DFT results

| crystal | space group | system | functional | result |
|---|---|---|---|---|
| HgSb2O6 | P-31m | P_{Sb} center, 1 in every 6 substituted | SevenNet-l3i5 (machine-learned potential) | substitution energy -1.16 eV |
| CoNiAl2 | C2/m | Zn_{Ni} center, +0.5% biaxial strain in the (001) plane, 1/8 doping | DFT (PBEsol) | lattice constant a 5.731 Å; lattice constant b 11.54 Å; lattice constant c 2.821 Å; mean distance from the doped site to its 14 nearest neighbours 2.672 Å; change in volume per atom 0.904 % |
| Al2PAs | R3m | - | MACE-MPA-0 (machine-learned potential) | shear modulus (Hill average) 39.01 GPa; Young's modulus (Hill average) 102.4 GPa; elastic constant C11 152.0 GPa; elastic constant C12 64.47 GPa; elastic constant C13 55.80 GPa; elastic constant C33 162.4 GPa |
| TaNbC2 | C2/m | (100) surface, 17.8 Å thick film | r2SCAN meta-GGA | work function 3.58 eV |